DFT results

Sc2Pt3CuSi4 (space group P-4m2) / DFT (r2SCAN) / R(450 nm): 44 % / R(550 nm): 41 % / R(633 nm): 45 % / R(650 nm): 46 %
MgCuP (space group P-62m) / DFT (r2SCAN) / R(450 nm): 52 % / R(550 nm): 47 % / R(633 nm): 43 % / R(650 nm): 42 %
Th3Bi2N2 (space group #12) / r2SCAN+rVV10 / R(450 nm): 45 % / R(550 nm): 42 % / R(633 nm): 42 % / R(650 nm): 42 %
La3Pt3Zn (space group Cmcm) / DFT (r2SCAN) / R(450 nm): 41 % / R(550 nm): 55 % / R(633 nm): 60 % / R(650 nm): 60 %
CrPdPt2 (space group #123) / DFT (r2SCAN) / R(450 nm): 59 % / R(550 nm): 63 % / R(633 nm): 65 % / R(650 nm): 66 %
Ag8Si (space group #139) / DFT (r2SCAN) / R(450 nm): 68 % / R(550 nm): 79 % / R(633 nm): 82 % / R(650 nm): 83 %
HfTiCAs (space group P-6m2) / DFT (r2SCAN) / R(450 nm): 42 % / R(550 nm): 41 % / R(633 nm): 42 % / R(650 nm): 43 %
Au2AsTe (space group #8) / r2SCAN+rVV10 / R(450 nm): 44 % / R(550 nm): 44 % / R(633 nm): 42 % / R(650 nm): 42 %
Ba2IrO4 (space group #139) / DFT (r2SCAN) / R(450 nm): 15 % / R(550 nm): 18 % / R(633 nm): 14 % / R(650 nm): 14 %
BiZr2Se6 (space group C2/m) / r2SCAN+rVV10 / R(450 nm): 37 % / R(550 nm): 37 % / R(633 nm): 40 % / R(650 nm): 39 %
V4CrRu3 (space group #47) / DFT (r2SCAN) / R(450 nm): 63 % / R(550 nm): 62 % / R(633 nm): 59 % / R(650 nm): 58 %
YPdAg2 (space group Cmcm) / DFT (r2SCAN) / R(450 nm): 45 % / R(550 nm): 53 % / R(633 nm): 59 % / R(650 nm): 61 %
SrPd3Rh4O12 (space group #204) / DFT (r2SCAN) / R(450 nm): 41 % / R(550 nm): 33 % / R(633 nm): 32 % / R(650 nm): 32 %
Sr2CaAu4Sn3 (space group #115) / DFT (r2SCAN) / R(450 nm): 53 % / R(550 nm): 54 % / R(633 nm): 52 % / R(650 nm): 51 %
MgRuGa (space group #47) / DFT (r2SCAN) / R(450 nm): 34 % / R(550 nm): 43 % / R(633 nm): 50 % / R(650 nm): 52 %
A15 Ti3Sb / DFT (r2SCAN) / R(450 nm): 48 % / R(550 nm): 57 % / R(633 nm): 59 % / R(650 nm): 59 %
CuAuZn (space group #107) / DFT (r2SCAN) / R(450 nm): 50 % / R(550 nm): 81 % / R(633 nm): 87 % / R(650 nm): 87 %
La3Rh4Al2 (space group #12) / DFT (r2SCAN) / R(450 nm): 52 % / R(550 nm): 53 % / R(633 nm): 54 % / R(650 nm): 54 %
MgRh2Ge2 (space group #139) / DFT (r2SCAN) / R(450 nm): 44 % / R(550 nm): 53 % / R(633 nm): 56 % / R(650 nm): 56 %
YVSn (space group #129) / DFT (r2SCAN) / R(450 nm): 47 % / R(550 nm): 40 % / R(633 nm): 44 % / R(650 nm): 45 %
Y2Zn5Al3 (space group Ibam) / DFT (r2SCAN) / R(450 nm): 52 % / R(550 nm): 52 % / R(633 nm): 52 % / R(650 nm): 53 %
HoOsB2 (space group #62) / DFT (r2SCAN) / R(450 nm): 46 % / R(550 nm): 47 % / R(633 nm): 49 % / R(650 nm): 49 %
Ta4ZnGe (space group #124) / DFT (r2SCAN) / R(450 nm): 51 % / R(550 nm): 54 % / R(633 nm): 53 % / R(650 nm): 53 %
CaIrGeSi2 (space group I4mm) / DFT (r2SCAN) / R(450 nm): 51 % / R(550 nm): 54 % / R(633 nm): 57 % / R(650 nm): 58 %